HfPtPdCu [I4̄m2], +1.6% equibiaxial strain in (001)
functional: r2SCAN
remark: without LO-TO splitting
ω_max(Γ): 172 cm-1

La2YAlO6 [R-3]
functional: PBEsol
remark: without LO-TO splitting
ω_max(Γ): 680 cm-1

Zr₃MnO [Pm3̄m], [110] axis strained uniaxially by -1%
functional: PBEsol
remark: without LO-TO splitting
ω_max(Γ): 566 cm-1

ZnSnBi₂ [I4̄2d]
functional: HSE06
remark: without LO-TO splitting
ω_max(Γ): 169 cm-1

ordered In₀.₇₅Al₀.₂₅As₀.₇₅Sb₀.₂₅ [Pm]
functional: SOGGA
remark: without LO-TO splitting
ω_max(Γ): 328 cm-1

Ba6Bi3IBr2 [C2/m]
functional: r2SCAN
remark: without LO-TO splitting
ω_max(Γ): 105 cm-1

Li₂MgBr₄ [Cmmm], +0.75% shear deformation between [100] and [001]
functional: MACE-MPA-0 (machine-learned potential)
remark: without LO-TO splitting
ω_max(Γ): 328 cm-1

Sc₆WO₁₂ [R3̄]
functional: r2SCAN
remark: without LO-TO splitting
ω_max(Γ): 840 cm-1

barium hexafluorostannate [R3̄m]
functional: r2SCAN
remark: without LO-TO splitting
ω_max(Γ): 585 cm-1

NiCuIn4 [I422]
functional: PBEsol
remark: without LO-TO splitting
ω_max(Γ): 192 cm-1

ordered Mg₀.₂₅Zn₀.₇₅Se₀.₇₅Te₀.₂₅ [P3m1], +1% equibiaxial strain in (112̄0)
functional: PET-OMAD-S (machine-learned potential)
remark: without LO-TO splitting
ω_max(Γ): 293 cm-1

Sr₄Ga₆O₁₂Te [I4̄3m]
functional: LC-ωPBE
remark: without LO-TO splitting
ω_max(Γ): 855 cm-1

KLu₂NbO₆ [R3]
functional: r2SCAN
remark: without LO-TO splitting
ω_max(Γ): 701 cm-1

V₃Zn [P4/mmm]
functional: AM05
remark: without LO-TO splitting
ω_max(Γ): 313 cm-1

Na2AgSn [F-43m]
functional: LDA
remark: without LO-TO splitting
ω_max(Γ): 204 cm-1

MoMn₂Al [Fm3̄m]
functional: AM05
remark: without LO-TO splitting
ω_max(Γ): 368 cm-1